DFT results

trigonal Zr$_2$TaC$_3$ (space group P$\bar{3}$m1) by rev-vdW-DF2 -> N(E) within ~0.2 eV of E$_F$ 0.252 states/eV per atom